* CsNS in Amm2: PBEsol+D3(BJ) E_f -0.14 eV/atom